DFT results

[GFN1-xTB (tight binding)] SnGe4Si [No. 5]: θ_D^el = 286.4 K
[DFT-PBE] FeRuCo3Ni3 [No. 115], uniaxial strain ∥ [100]: -2%: DOS within ~0.2 eV of E_F = 1.208 states/eV per atom, spin polarisation near the Fermi level = -18.27 %, largest single-site spin moment (m_max) = 2.738 Bohr magnetons, energy difference ΔE with respect to the unstrained lattice = 2.260 meV/atom, uniaxial normal stress (compression negative) = -2.782 GPa